Calculated properties

| Compound | Space group | Functional | Result |
|---|---|---|---|
| LuU2N2Se3 | I4/mmm | hybrid DFT (HSE06) | theoretical band gap 0.00 eV |
| Sb3SeBr7 | P3m1, trigonal | r2SCAN+rVV10 shifted to the HSE06 gap | refractive index at long wavelengths 2.59; electronic permittivity 6.73; refractive index at 589 nm 2.88; birefringence at long wavelengths 0.107; birefringence at 589 nm 0.154; onset of direct absorption at 1 per μm 2.64 eV |
| CoCr3P6Te2O24 | P1, triclinic | r2SCAN+U | nearest neighbours (P–O) 1.49 Å; nearest neighbours (Cr–O) 1.89 Å; nearest neighbours (Co–O) 1.90 Å; nearest neighbours (Te–O) 1.95 Å |
| Ca2Pd4InSi3 | P-4m2, tetragonal | DFT (r2SCAN) | absorption of a small sphere in water (400 to 700 nm) 35 μm²/μm³; absorption of a small sphere in water (700 to 1350 nm) 4.9 μm²/μm³ |